DFT results

formula & space group & case & functional & remark & result \\
\hline
(2×1)-reconstructed Ge(100) surface with one Ge–OH and one Ge–H per dimer, all Ge–OH on the same side of the row & - & O atom (bonded to 2 Ge of the surface) of reacted O3 (split into O (on Ge) and O2 (on Ge)), coverage 0.78 per nm² & r²SCAN on r²SCAN+rVV10 geometries & other products may be lower & initial-state Bader charge of O (no core hole) -1.24 e; atoms-in-molecules (AIM) charge on O with the core vacancy present and its charge counted -0.76 e; number of electrons gained by the adsorbate on core-hole formation from Bader analysis, which overestimates the charge transfer 0.51 \\
alpha-quartz GeO2 & P3_121, no. 152 & substitutional Si impurity at the Ge site next to a substitutional Si impurity at the Ge site, charge 0, atom: O with 2 Si at 1.62 to 1.63 Å, 1.6 Å from the defect & r2SCAN & - & ground-state partial charge on oxygen from Bader analysis -1.62 e; change in O Bader charge relative to the perfect crystal -0.36 e \\
excess oxygen atom in a-TiN & - & in one cell, at the most stable site, with nearby atoms Ti 1.94, Ti 1.94, Ti 2.01 Å away & r2SCAN & a most stable site has a host atom moved to another place, and a lower one may have been missed; a learned potential made the glass & QTAIM charge on O -1.29 e; estimated partial volume per O atom 1.1 Å^3; largest single-atom displacement in the host matrix (species: Ti) 3.98 Å \\
monoclinic Ga2O3 & - & substitutional Ca impurity at the Ga site next to a substitutional Ti impurity at the Ga site, charge 0, on the Ga site with 6 O at 1.94 to 2.07 Å & r2SCAN & - & QTAIM charge of a single O atom 3.4 Å away from the defect centre -1.31 e; mean QTAIM charge q(O) of 3 atoms 3.6 Å from the centre of the defect -1.31 e; mean QTAIM charge q(Ga) of 2 atoms 4.1 Å from the centre of the defect 2.00 e; mean QTAIM charge q(Ga) of 2 atoms 4.6 Å from the centre of the defect 2.00 e \\
bare anatase TiO2(101) & - & surface O atom (bonded to 2 Ti, and to Al of the adsorbate; 0.1 Å above the adsorbate-free surface's top heavy atom) beside intact adsorbed AlMe3, coverage 0.86 per nm² & r²SCAN on r²SCAN+rVV10 geometries & - & initial-state Bader charge of O (no core hole) -1.30 e; atoms-in-molecules (AIM) charge on O with the core vacancy present and its charge counted -0.82 e \\
ordered Hf0.5Zr0.5O2 & Pc, no. 7 & substitutional Ga impurity at the Hf site next to a substitutional Y impurity at the Zr site, polar orthorhombic phase, Hf and Zr in alternate (001) planes, charge 0 & r2SCAN & - & QTAIM charge of a single O atom 3.1 Å away from the defect centre -1.30 e; QTAIM charge of a single O atom 3.2 Å away from the defect centre -1.31 e; QTAIM charge of a single O atom 3.4 Å away from the defect centre -1.34 e; mean QTAIM charge q(O) of 2 atoms 3.6 Å from the centre of the defect -1.33 e; QTAIM charge of a single O atom 4.0 Å away from the defect centre -1.35 e; QTAIM charge of a single Zr atom 4.6 Å away from the defect centre 2.68 e \\
bare hexagonal La2O3(0001) & - & surface O atom (bonded to 3 La, and to Si of the adsorbate; 0.6 Å above the adsorbate-free surface's top heavy atom) beside reacted SiHCl3 (split into Cl2HSi (on La and O) and Cl (on La)), coverage 0.83 per nm² & r²SCAN on r²SCAN+rVV10 geometries & other products may be lower & initial-state Bader charge of O (no core hole) -1.56 e \\
4H-SiC & - & substitutional O impurity at the C site next to a substitutional Ti impurity at the Si site, 4H polytype, charge 0, on the C site with 4 Si at 1.88 to 1.90 Å and the Si site with 4 C at 1.88 to 1.89 Å, atom: O with 2 Si at 1.69 Å and 1 Ti at 2.10 Å, part of the defect & r2SCAN & the ground state's spin is unsure & ground-state partial charge on oxygen from Bader analysis -1.65 e \\
monoclinic HfO2 & - & substitutional Nb impurity at the Hf site next to the O self-interstitial, charge -1, atom: O with 1 Nb at 2.00 Å, 2 Hf at 2.17 to 2.23 Å and 5 O at 2.28 to 2.57 Å, part of the defect & r2SCAN & - & ground-state partial charge on oxygen from Bader analysis -1.20 e \\
α-cristobalite SiO2(101) surface with 4.9 single silanol groups per nm² & - & O atom (in C9H17N2O3Zr; bonded to H and O; donating an H bond to O) of the adsorbed product of the step O-Zr(C5H5)(NMe2)2* + O3 → O-Zr(C5H5)(NMe2)(NMeCH2-OOOH)* (earlier: ZrCp(NMe2)3 binds at O-H and loses NMe2 as HNMe2), coverage 0.61 per nm² & r²SCAN on r²SCAN+rVV10 geometries & the product may have lower forms & initial-state Bader charge of O (no core hole) -0.64 e \\
C-type (bixbyite) In2O3(111) without adsorbates & - & O atom (bonded to H and C) of intact adsorbed HCOOH, coverage 0.56 per nm² & r²SCAN on r²SCAN+rVV10 geometries & at best metastable, as a reacted form is lower; a bond of the surface opens & initial-state Bader charge of O (no core hole) -1.19 e; atoms-in-molecules (AIM) charge on O with the core vacancy present and its charge counted -0.75 e; number of electrons gained by the adsorbate on core-hole formation from Bader analysis, which overestimates the charge transfer 0.28 \\
HfSiO4 & I41/amd & F on O's site next to La on Hf's site, charge 0, atom: O with 1 Si at 1.60 Å, 1 Hf at 2.15 Å and 1 La at 2.30 Å, 2.3 Å from the defect & r2SCAN & - & ground-state partial charge on oxygen from Bader analysis -1.49 e; change in O Bader charge relative to the perfect crystal -0.01 e \\